Task: estimate the DFT-PBE result for WC-type CrC ((0001) plane strained biaxially by -3%, remaining dimensions unchanged).
Answer: frequency of the lowest Γ-point optical mode (negative values denote imaginary frequencies) 612.7 cm⁻¹

Task: estimate the PET-OMAD-S+D3(BJ) (machine-learned potential) result for BiSbSe$_{3}$ in No. 160.
Answer: frequency of the lowest Γ-point optical mode (negative values denote imaginary frequencies) 52.03 cm⁻¹

Task: estimate the MACE-MPA-0 (machine-learned potential) result for BaFe$_{2}$ZrO$_{6}$ in No. 123.
Answer: frequency of the lowest Γ-point optical mode (negative values denote imaginary frequencies) -221.5 cm⁻¹

Task: estimate the DFT-r2SCAN result for CuAlSSe in R3m.
Answer: frequency of the lowest Γ-point optical mode (negative values denote imaginary frequencies) 63.03 cm⁻¹

Task: estimate the PET-OMat-S+D3(BJ) (machine-learned potential) result for a sheet of ScSbSe$_{2}$Te.
Answer: frequency of the lowest Γ-point optical mode (negative values denote imaginary frequencies) 56.11 cm⁻¹

Task: estimate the MACE-MPA-0 (machine-learned potential) result for hexagonal MgCuO2 in P-6m2.
Answer: frequency of the lowest Γ-point optical mode (negative values denote imaginary frequencies) 172.2 cm⁻¹

Q: What does PET-OMAD-S (machine-learned potential) give for Na$_{2}$LiF$_{3}$ in No. 164 (ε$_{biax}$ = +1% in the (0001) plane)?
A: The frequency of the lowest Γ-point optical mode (negative values denote imaginary frequencies) is 116.5 cm⁻¹.

Task: estimate the LAK result for Al2AsSb in R3m (+2.4% biaxial strain in the (10-10) plane).
Answer: frequency of the lowest Γ-point optical mode (negative values denote imaginary frequencies) 73.86 cm⁻¹